First-principles data

| compound | space group | case | theory | remark | result |
|---|---|---|---|---|---|
| monoclinic Rb3Cu2HgF9 | C2, #5 | - | r2SCAN+U | - | quadrupole coupling size (Hg) 45.4 MHz; highest NQR line (Hg) 26.2 MHz |
| orthorhombic BiAuO3 | Cmcm, #63 | - | r2SCAN | - | quadrupole coupling size (Au) 180 MHz; highest NQR line (Au) 90.1 MHz |
| rhombohedral Zn2FeRh3O8 | R-3m, #166 | - | r2SCAN + spin-orbit coupling | - | orbital moments (spins along [−0.10 0.10 1], Fe) 0.025 μB; orbital moments (spins along [−0.10 0.10 1], Rh) -0.004 μB; orbital moments (spins along [110], Fe) 0.015 μB |
| trigonal HgInUCl6 | P-31c, #163 | - | r2SCAN+rVV10 | - | field gradient Vzz (Hg) 2.14 ×10²¹ V/m²; field gradient's asymmetry (Hg) 0.01; quadrupole coupling size (Hg) 20.1 MHz; highest NQR line (Hg) 10.0 MHz |
| hexagonal SrAl12O19 | P63/mmc, #194 | electrons | HSE06 + spin-orbit coupling | - | Seebeck coefficient at 600 K (doping 1e+18 per cm³) -477 μV/K; Seebeck coefficient at 600 K (doping 1e+19 per cm³) -282 μV/K; Seebeck coefficient at 600 K (doping 1e+20 per cm³) -112 μV/K |
| trigonal Ba3MgTa2O9 | P-3m1, #164 | Mg monovacancy | HSE06 | further charges may be stable | transition level above valence band (+2/-2) 0.94 eV; transition level below conduction band (+2/-2) 3.92 eV |
| Li2UBr6 | P-31c | - | r2SCAN+rVV10 | - | mean Bader basin volume (Li) 3.9 Å³; mean Bader basin volume (U) 19.9 Å³; mean Bader basin volume (Br) 37.9 Å³ |
| orthorhombic CoRh4Ga3 | Pmmm, #47 | - | r2SCAN | - | states at the Fermi level per eV per atom of its element (Co 3d) 0.72; states at the Fermi level per eV per atom of its element (Rh 4d) 0.31; states at the Fermi level per eV per atom of its element (Ga 4s) 0.017; states at the Fermi level per eV per atom of its element (Ga 4p) 0.072 |
| Li6AgU2N6 | P-31c | - | r2SCAN | - | nearest neighbours (Li–N) 1.99 Å; nearest neighbours (U–N) 2.23 Å; nearest neighbours (Ag–N) 2.56 Å |
| tetragonal AgIn2PSe2 | I-4m2, #119 | - | r2SCAN+rVV10 | - | vibrational free energy (50 K) 26 meV/atom; vibrational free energy (100 K) 19 meV/atom; vibrational free energy (200 K) -6 meV/atom; vibrational free energy (298 K) -43 meV/atom; vibrational free energy (600 K) -199 meV/atom; vibrational free energy (1000 K) -465 meV/atom |
| orthorhombic Ba3In2OsO9 | Immm, #71 | - | r2SCAN | - | field gradient Vzz (Os) -12.6 ×10²¹ V/m²; field gradient's asymmetry (Os) 0.38; quadrupole coupling size (Os) 262 MHz; highest NQR line (Os) 134 MHz |
| monoclinic CsNp2Cl6 | C2/m, #12 | - | r2SCAN+rVV10 | - | computed band gap with spin-orbit coupling 0.48 eV |
| Mn2Cu3Ge | P63/mmc | - | r2SCAN + spin-orbit coupling | - | magnetic anisotropy constant 0.028 MJ/m³; magnetic anisotropy energy 0.0070 meV per magnetic atom |
| PbBi2Te4 on WSi2N4 | - | - | r2SCAN+rVV10 with HSE06 band edges | - | electron barrier from the lower sheet into the upper -2.078 eV |
| BaCaMgSb2 | Cmc21 | - | r2SCAN + spin-orbit coupling | The undoped crystal's own electrons and holes change the coefficient by 10 μV/K or more up to 10¹⁸ per cm³ at 600 K and up to 10¹⁹ at 900 K, and the second set's often at heavier doping and lower temperature too. Those values hang on the gap, and on giving electrons and holes the same relaxation time. r2SCAN usually makes a gap too narrow. HSE06 gives these bands a gap of 0.63 eV | undoped Seebeck coefficient (b, 900 K) -4 μV/K |
| monoclinic BaCu(SeO3)2 | C2/c, #15 | - | r2SCAN | - | rms displacement along one axis at 298 K (Ba) 0.113 Å; rms displacement along one axis at 298 K (Cu) 0.112 Å; rms displacement along one axis at 298 K (Se) 0.109 Å; rms displacement along one axis at 298 K (O) 0.139 Å |